Simulation summary

- Al3GaN4 (space group P63mc): DFT (PBEsol) volume 10.7 Å^3/atom